Simulation summary

| crystal | system | functional | remark | result |
|---|---|---|---|---|
| the reaction hfac* + HCOOH* → Hhfac* + HCOO* on Ir(100) | Hhfac: hexafluoroacetylacetone (enol), hfac: hexafluoroacetylacetonate | optB88-vdW//rev-vdW-DF2 | not checked against measurements | reaction energy (each species adsorbed separately) -0.67 eV |
| AlBrCl(ads) → AlCl(ads) + Br(ads) on Al-terminated D023-ZrAl3(110) | - | RPBE//rev-vdW-DF2 | this method puts whole depositions too far uphill | reaction energy (each species adsorbed separately) -0.02 eV |
| amorphous GeSe | reaction Ge-Se + HF → Ge-F + H-Se of one molecule with one Ge-Se bond, lowest found in a search over such bonds | PBE0-D3(BJ) on r²SCAN+rVV10 geometries | the same calculation in r2SCAN+rVV10 missed its lab check on reaction energies; a learned potential made the glass | reaction energy (from the free gas and the empty glass, negative if favourable) -0.08 eV |
| (000-1)-oriented 4H-SiC with an otherwise H-saturated surface | reaction F* + H* → HF(g) (recombinative desorption) at two neighbouring top atoms (C-F and C-H), in-plane supercell area of 0.98 nm² | rev-vdW-DF2//r²SCAN+rVV10 | not checked against measurements | reaction energy (to the separated products) 2.93 eV; reaction energy (to the adsorbed products, before desorption) 2.48 eV; desorption energy of the gaseous product 0.45 eV |
| reaction Hf(CH3)(NH2)Cp2* → Hf(CH3)Cp2* + NH2* on Hf/N-terminated HfN(100) | - | RPBE//rev-vdW-DF2 | this method puts whole depositions too far uphill | reaction energy (each species adsorbed separately) 0.41 eV |
| surface reaction CH3CH* → CH3* + CH* on tetragonal MoSi2(110) (Mo/Si termination) | - | r²SCAN+rVV10//rev-vdW-DF2 | not checked against measurements | reaction energy (each species adsorbed separately) -0.60 eV |
| As2Se3 in non-crystalline form | reaction Se-Se + HF → Se-F + H-Se of one molecule with one Se-Se bond, one bond chosen as typical (2.33 Å), attacked Se coordinated by 1 Se and 1 As, leaving Se by 1 Se and 1 As, angle to the bond 103° | rev-vdW-DF2 on r²SCAN+rVV10 geometries | the same calculation in r2SCAN+rVV10 missed its lab check on reaction energies; a learned potential made the glass | reaction energy (from the free gas and the empty glass, negative if favourable) 1.33 eV |
| β-PbF2(111) surface | ligand transfer F* + Si(CH3)4 → CH3* + SiF(CH3)3, which hands CH3 to a top Pb atom (originally bonded to 7 F), surface area of 1.35 nm² per cell | HSE06-D3(BJ)//r²SCAN+rVV10 | not checked against measurements; a surface atom is also pulled from its site; may include a rearrangement of the surface | reaction energy (from the separated reactants to the separated products) 0.77 eV; reaction energy (from the separated reactants to the adsorbed products, before desorption) 0.09 eV; desorption energy of the gaseous product 0.68 eV |
| dissociation of adsorbed cyclo[CH(SiH3)CHCHCHCH] into adsorbed cyclo[CH(SiH2)CHCHCHCH] and adsorbed H on the Si-terminated (210) surface of HfSi (cell axes ordered b < c < a) | - | r²SCAN+rVV10//rev-vdW-DF2 | not checked against measurements | reaction energy (each species adsorbed separately) 0.18 eV |
| hydroxylated MgO(111), with 13.1 bridging OH per nm² | etch step *Mg + *OH + HCl(g) + H2O(g) → *Mg-Cl + H2O(g) + H2O(g) (HCl turning OH into H2O, with H2O as the proton's relay), 0.91 nm² cell | rev-vdW-DF2//r²SCAN+rVV10 | not checked against measurements | reaction energy (from the separated reactants to the separated products) -0.34 eV; reaction energy (from the separated reactants to the adsorbed products, before desorption) -0.98 eV; desorption energy of both gaseous products 0.64 eV |
| AlH2(N(CH3)2)(a) → AlH(N(CH3)2)(a) + H(a) on RuAl (110) with Al/Ru termination | - | r²SCAN+rVV10//rev-vdW-DF2 | this method puts whole depositions too far uphill; the slab's lower magnetic state isn't used | reaction energy (each species adsorbed separately) 0.03 eV |
| Si0.5Ge0.5(100)(2×1) with one Cl per dimer atom | etch step Cl(g) → Cl (on its neighbour Si), with none of the surface's bonds parted (the first reaction of Cl• near the Ge-Si back bond of (*Si)2(*SiCl)GeCl), near the site: one Si atom starts bonded to Si at 2.35, Ge at 2.38, Ge at 2.40, Ge at 2.40 Å, 1.22 nm² cell | HSE06-D3(BJ)//r²SCAN+rVV10 | not checked against measurements; its electronic state is in doubt; one random arrangement of the alloy; without the halogen atom's spin-orbit coupling | reaction energy (from the separated reactants to the product) -1.59 eV |
| reaction Cu(Cp)* → Cu(cyclo[CCHCHCHCH])* + H* on Al/Cu-terminated η2-CuAl(001) (axes b < c < a) | - | r²SCAN+rVV10//rev-vdW-DF2 | this method puts whole depositions too far uphill | reaction energy (each species adsorbed separately) 0.21 eV |
| SrTiO3 in non-crystalline form | reaction Ti-O + H2 → Ti-H + H-O of one molecule with one Ti-O bond, at one 1.98 Å bond of the attacked TiO5 unit, selected for low transition-state energy, the leaving O bound to 3 Ti and 1 Sr at 96°, 107° and 156° from the bond | PBE0-D3(BJ) on r²SCAN+rVV10 geometries | the same calculation in r2SCAN+rVV10 missed its lab check on reaction energies; a learned potential made the glass; other bonds change too; the search is unsure in glasses with a metal; reducing the cations instead may be far more favourable; the attacked bond doesn't fully break | reaction energy (from the free gas and the empty glass, negative if favourable) 0.01 eV |
| N2H4* dissociation to 2 NH2* on the Mo(321) surface covered with 3.6 N(CH3)2 per nm² | in-plane cell area 1.11 nm² | r²SCAN+rVV10//rev-vdW-DF2 | not checked against measurements | reaction energy (each species adsorbed separately) -3.51 eV |
| reaction Al(CH3)* → Al* + CH3* on Al/Rh-terminated RhAl(110) precovered with 5.9 Al(CH3) per nm² | in-plane cell area 1.01 nm² | rev-vdW-DF2 | this method puts whole depositions too far uphill; the layer rearranges into a higher form than its reference, and a lower one may exist | reaction energy (each species adsorbed separately) 1.69 eV |